We ran transition-state theory on optB88-vdW//r²SCAN+rVV10 on methoxo(methyl)bis(methylcyclopentadienyl)hafnium adsorbed on a full inhibitor layer of (dimethylamino)trimethylsilane (bound by SiMe3(NMe2) → SiC5H14N* + ½ H2; 2.0 per nm²), less one molecule per cell, on clean W(110) surface (cell footprint 1.48 nm²) (remark: not checked against measurements; with estimated vibrations) and found that its Arrhenius activation energy of molecular desorption (250 °C) is 1.77 eV, its log10 of the rate constant of molecular desorption in s⁻¹ (150 °C) is 1.0, its log10 of the rate constant of molecular desorption in s⁻¹ (250 °C) is 5.1 and its log10 of the rate constant of molecular desorption in s⁻¹ (350 °C) is 7.8. We ran transition-state theory on optB88-vdW//r²SCAN+rVV10 on tetrakis(dimethylamido)hafnium adsorbed on a full inhibitor layer of trimethylamine (bound by NMe3 → C3H8N* + ½ H2; 3.2 per nm²) on clean Ru(0001) surface (cell footprint 1.57 nm²) (remark: not checked against measurements; with estimated vibrations) and found that its Arrhenius activation energy of molecular desorption (250 °C) is 0.84 eV, its log10 of the rate constant of molecular desorption in s⁻¹ (150 °C) is 9.1, its log10 of the rate constant of molecular desorption in s⁻¹ (250 °C) is 11.0 and its log10 of the rate constant of molecular desorption in s⁻¹ (350 °C) is 12.3. We ran transition-state theory on HSE06-D3(BJ)//r²SCAN+rVV10 on MoO2Cl2 adsorbed on a full inhibitor layer of pinacolborane (bound by HBpin + H* → BC6H12O2* + H2; 1.7 per nm²), less one molecule per cell, on a-Si₃N₄ surface bearing 4.3 NH₂ groups and 4.3 NH groups per nm² (cell footprint 1.16 nm²) (remark: not checked against measurements; one patch of a glass that a learned potential made; the slab has a lower form; with estimated vibrations) and found that its Arrhenius activation energy of molecular desorption (400 °C) is 1.74 eV, its log10 of the rate constant of molecular desorption in s⁻¹ (250 °C) is 0.8, its log10 of the rate constant of molecular desorption in s⁻¹ (400 °C) is 4.5 and its log10 of the rate constant of molecular desorption in s⁻¹ (550 °C) is 6.9. When tricarbonyl(trimethylenemethane)ruthenium adsorbed on a full inhibitor layer of acetic acid (bound by AcOH + OH* → C2H3O2* + H2O; 3.8 per nm²), less one molecule per cell, on native-oxide model for ruthenium consisting of a disordered RuO₂ layer on Ru(0001) with 3.8 OH per square nanometre (cell footprint 1.57 nm²) is calculated with transition-state theory on optB88-vdW//r²SCAN+rVV10 (remark: not checked against measurements; its electronic state is in doubt; one patch of a glass that a learned potential made; the reference layer relaxed to a lower form; with estimated vibrations), the Arrhenius activation energy of molecular desorption (250 °C) is 0.82 eV, the log10 of the rate constant of molecular desorption in s⁻¹ (150 °C) is 7.7, the log10 of the rate constant of molecular desorption in s⁻¹ (250 °C) is 9.6 and the log10 of the rate constant of molecular desorption in s⁻¹ (350 °C) is 10.9. When tetrakis(tert-butoxo)hafnium adsorbed on a full inhibitor layer of trimethoxy(propyl)silane (bound by Si(nPr)(OMe)3 + H* → SiC5H13O2* + CH4O; 2.5 per nm²), less one molecule per cell, on amorphous HfO₂ with 6.7 OH per 100 Å² of surface (cell footprint 1.19 nm²) is calculated with transition-state theory on ωB97M-V//r²SCAN+rVV10 (remark: not checked against measurements; crowded by its periodic images; one patch of a glass that a learned potential made; with estimated vibrations), the Arrhenius activation energy of molecular desorption (250 °C) is 1.17 eV, the log10 of the rate constant of molecular desorption in s⁻¹ (150 °C) is 6.8, the log10 of the rate constant of molecular desorption in s⁻¹ (250 °C) is 9.5 and the log10 of the rate constant of molecular desorption in s⁻¹ (350 °C) is 11.3. We ran transition-state theory on r²SCAN+rVV10 on dichlorobis(cyclopentadienyl)hafnium adsorbed on a full inhibitor layer of acetylacetone (enol) (bound by Hacac → C5H7O2* + ½ H2; 2.7 per nm²), less one molecule per cell, on clean Cu(111) surface (cell footprint 1.48 nm²) (remark: not checked against measurements; the inhibitors move aside, over an unknown barrier; with estimated vibrations) and found that its Arrhenius activation energy of molecular desorption (250 °C) is 0.92 eV, its log10 of the prefactor of molecular desorption in s⁻¹ (250 °C) is 17.6, its log10 of the rate constant of molecular desorption in s⁻¹ (150 °C) is 6.6, its log10 of the rate constant of molecular desorption in s⁻¹ (250 °C) is 8.8 and its log10 of the rate constant of molecular desorption in s⁻¹ (350 °C) is 10.2. When MoO2Cl2 adsorbed on a full inhibitor layer of C6H6 (bound by C6H6 → C6H5* + ½ H2; 2.6 per nm²) on clean Mo(110) surface (cell footprint 1.54 nm²) is calculated with transition-state theory on optB88-vdW//r²SCAN+rVV10 (remark: not checked against measurements; it binds more strongly between the inhibitors; with estimated vibrations), the Arrhenius activation energy of molecular desorption (400 °C) is 1.36 eV, the log10 of the rate constant of molecular desorption in s⁻¹ (250 °C) is 5.1, the log10 of the rate constant of molecular desorption in s⁻¹ (400 °C) is 8.0 and the log10 of the rate constant of molecular desorption in s⁻¹ (550 °C) is 9.9. We ran transition-state theory on HSE06-D3(BJ)//r²SCAN+rVV10 on tetrakis(dimethylamido)hafnium adsorbed on a full inhibitor layer of 2,2,6,6-tetramethyl-3,5-heptanedione (enol) (bound by Hthd + OH* → C11H19O2* + H2O; 1.4 per nm²), less one molecule per cell, on amorphous SiO₂ with 4.1 OH per 100 Å² of surface (cell footprint 1.45 nm²) (remark: not checked against measurements; one patch of a glass that a learned potential made; the slab has a lower form; with estimated vibrations) and found that its Arrhenius activation energy of molecular desorption (250 °C) is 1.05 eV, its log10 of the rate constant of molecular desorption in s⁻¹ (150 °C) is 9.8 and its log10 of the rate constant of molecular desorption in s⁻¹ (250 °C) is 12.2. We ran transition-state theory on rev-vdW-DF2//r²SCAN+rVV10 on Mo(CO)6 adsorbed on a full inhibitor layer of (dimethylamino)dimethyl(octyl)silane (bound by SiMe2(nOct)(NMe2) + H* → SiC10H23* + C2H7N; 2.7 per nm²), less one molecule per cell, on amorphous Al2O3 with 7.2 OH per nm² (1.11 nm² cell) (remark: not checked against measurements; one patch of a glass that a learned potential made; the slab has a lower form; with estimated vibrations) and found that its Arrhenius activation energy of molecular desorption (250 °C) is 0.39 eV, its log10 of the rate constant of molecular desorption in s⁻¹ (150 °C) is 11.7 and its log10 of the rate constant of molecular desorption in s⁻¹ (250 °C) is 12.6. When HfI4 adsorbed on hydroxylated monoclinic ZrO₂(1̄11) with 4.5 bridging OH nm⁻² (cell footprint 1.33 nm²) is calculated with transition-state theory on rev-vdW-DF2//r²SCAN+rVV10 (remark: not checked against measurements; includes a rearrangement of the surface), the Arrhenius activation energy of molecular desorption (250 °C) is 2.65 eV, the log10 of the rate constant of molecular desorption in s⁻¹ (150 °C) is -13.8, the log10 of the rate constant of molecular desorption in s⁻¹ (250 °C) is -7.7, the log10 of the rate constant of molecular desorption in s⁻¹ (350 °C) is -3.6 and the log10 of the rate constant of molecular desorption in s⁻¹ (450 °C) is -0.7. When TiCl4 adsorbed on a full inhibitor layer of butanethiol (bound by BuSH + OH* → C4H9S* + H2O; 2.7 per nm²) on amorphous TiO₂ with 4.1 OH per 100 Å² of surface (cell footprint 1.46 nm²) is calculated with transition-state theory on optB88-vdW//r²SCAN+rVV10 (remark: not checked against measurements; one patch of a glass that a learned potential made; with estimated vibrations), the Arrhenius activation energy of molecular desorption (250 °C) is 1.51 eV, the log10 of the rate constant of molecular desorption in s⁻¹ (150 °C) is -0.9, the log10 of the rate constant of molecular desorption in s⁻¹ (250 °C) is 2.6 and the log10 of the rate constant of molecular desorption in s⁻¹ (350 °C) is 4.9. When GaCl3 adsorbed on clean TiN (100) facet (cell footprint 1.16 nm²) is calculated with transition-state theory on rev-vdW-DF2//r²SCAN+rVV10 (remark: not checked against measurements; the adsorbed molecule has a nearly broken bond), the Arrhenius activation energy of molecular desorption (250 °C) is 3.15 eV, the log10 of the rate constant of molecular desorption in s⁻¹ (150 °C) is -21.4, the log10 of the rate constant of molecular desorption in s⁻¹ (250 °C) is -14.2, the log10 of the rate constant of molecular desorption in s⁻¹ (350 °C) is -9.3 and the log10 of the rate constant of molecular desorption in s⁻¹ (450 °C) is -5.8. When bis(cyclopentadienyl)cobalt adsorbed on a full inhibitor layer of aniline (bound by aniline → C6H6N* + ½ H2; 2.0 per nm²), less one molecule per cell, on clean Co(0001) surface (cell footprint 1.47 nm²) is calculated with transition-state theory on rev-vdW-DF2//r²SCAN+rVV10 (remark: not checked against measurements; with estimated vibrations), the Arrhenius activation energy of molecular desorption (250 °C) is 0.92 eV, the log10 of the rate constant of molecular desorption in s⁻¹ (150 °C) is 5.5, the log10 of the rate constant of molecular desorption in s⁻¹ (250 °C) is 7.6 and the log10 of the rate constant of molecular desorption in s⁻¹ (350 °C) is 9.0.